Simulation summary

Crystal  Case  Functional  Remark  Result
bilayer van der Waals heterostructure of SnS2 on HfS2 with parallel AbC AbC stacking  anion positions in capital letters, lowest plane first, strained to remove the lattice mismatch  r2SCAN+rVV10  not checked against measurements  E_VBM(Γ) − E_vac (top side) -6.781 eV; VBM weight on layer 1 from the bottom 99 %; VBM weight on layer 2 from the bottom 1 %; conduction band minimum at M relative to the top vacuum level -5.243 eV; layer-resolved CBM weight (layer 1, numbered bottom to top) 52 %; layer-resolved CBM weight (layer 2, numbered bottom to top) 48 %
parallel-stacked 5-layer MoSe2 with an AbA BcB AbA BcB AbA sequence  stacking order: bottom → top, anions: uppercase  LDA  not checked against measurements  valence band maximum with respect to the top-surface vacuum level -5.138 eV; conduction band edge with respect to the vacuum level above the slab -4.315 eV
5-layer stack of WS2 in AbA BcB CaC AbA BaB stacking  stacking order: bottom → top, anions: uppercase  HSE06 on r2SCAN+rVV10 geometries  not checked against measurements  E_VBM(Γ) − E_vac (top side) -5.566 eV; VBM weight on layer 1 from the bottom 2 %; VBM weight on layer 2 from the bottom 14 %; VBM weight on layer 3 from the bottom 36 %; VBM weight on layer 4 from the bottom 38 %; VBM weight on layer 5 from the bottom 10 %
stack of α-In2Se3-type Ga2Se3 (fourfold side down), α-In2Se3-type Ga2Se3 (fourfold side up) and α-In2Se3-type Ga2Se3 (fourfold side down) (bottom to top) in AbBcA BaCcB CaAbC stacking  stacking order: bottom → top, anions: uppercase  rev-vdW-DF2  not checked against measurements  valence band maximum with respect to the top-surface vacuum level -6.139 eV; conduction band edge with respect to the vacuum level above the slab -5.544 eV